Calculated properties

With PET-OMAD-S (machine-learned potential), we obtain for AgBS2 (P21, #4) a shear modulus (Hill average) of 19.57 GPa, a Young's modulus (Hill average) of 50.70 GPa, a Poisson's ratio (Hill average) of 0.295, a longitudinal speed of sound in a polycrystal of 3.974 km/s, a transverse speed of sound in a polycrystal of 2.142 km/s and an elastic Debye temperature of 272.7 K.
With HSE06, we obtain for InBa2O3F (P4/nmm, #129) a calculated smallest direct gap of 4.465 eV.
Calculations on Cs2AgAuTe2 (P-6m2) with GGA-PBEsol (remark: without LO-TO splitting) yield a highest zone-center phonon of 146 cm⁻¹.
Calculations on Ga2AuAgSe4 (I-4, #82) with HSE06 yield a hole mass (harmonic mean over directions) of 0.207 m_e.
Calculations on Ga4GeAs2Se (I-42m, #121) with LDA (remark: doubtful: it includes the strain energy of another functional's geometry) yield a formation energy of -0.3 eV per atom.
Calculations on CuPtMg2 (P4/mmm, #123) with HSE06 yield a volume of 16 Å³ per atom.
With r²SCAN, we obtain for SnTiS2Se2 (C2, #5) a volume of 29 Å³ per atom.
With LDA, we obtain for Al2GeSe (I-42d, #122) an elastic Debye temperature of 353.5 K.